Computed values

HSE06+D3(BJ) run on ZnCdN4F4 (C2/m) finished: ZnN2F2–CdN2F2 mixing energy (C2/m endmembers as reference) = 7.742 meV/atom